Calculated properties

Formula; Space group; Theory; Result
trigonal RbLaMgCl6; P-31c; r2SCAN+rVV10; "ΔE_hull 83 meV atom⁻¹; E_coh per atom 4.11 eV/atom; mass per unit volume 2.68 g/cc"
monoclinic Pd8Pt2Al; C2/m; r²SCAN; "first-neighbor distance r(Pd–Al) 2.68 angstrom; nearest-neighbour spacing d(Pd–Pd) 2.68 angstrom; nearest-neighbour spacing d(Pt–Pt) 2.75 angstrom"